Computed values

We ran DFT-LDA on the (110) surface plane of La4SbSe2S [Imma] (12.2 Å film) and found that its density of states within about 0.2 eV of the Fermi energy is 0.510 states/eV per atom. When the (010) surface plane of HfNb2P [Cmcm] (9.8 Å film) is calculated with r2SCAN+SOC, the density of states within about 0.2 eV of the Fermi energy is 0.779 states/eV per atom. We ran HSEsol on a neutral Rh vacancy in La4Rh3 [I-43d] (28-atom cell) (remark: doubtful: the average over energy may be far from the value at the Fermi level itself, and can even change the other way) and found that its density of states within about 0.4 eV of the Fermi energy is 0.490 states/eV per atom. We ran HSE on Sc substituting for Ca in Ca2Ti3O8 [C2/m] (1 in 8) and found that its computed widest band gap in the vicinity of the Fermi level is 4.219 eV and its computed HOMO-LUMO gap is 0.000 eV. When the (110) surface plane of ScFeIrRh [F-43m] (4.4 Å film) is calculated with r²SCAN, the net spin moment is 1.06 Bohr magnetons per atom. When FrGaP [Immm] is calculated with HSE, the density of states within about 0.4 eV of the Fermi energy is 0.097 states/eV per atom. We ran HSE on Ca2Au6Sb [P-3m1] (remark: doubtful: it includes the strain energy of another functional's geometry) and found that its enthalpy of formation is -0.50 eV per atom. When a neutral Si-on-Co antisite in Hf3Co4Si4 [Immm] (33-atom cell) is calculated with GGA-PBEsol, the mean outward NN displacement Δr around the defect is 0.028 Å and the largest displacement of a host atom is 0.192 Å.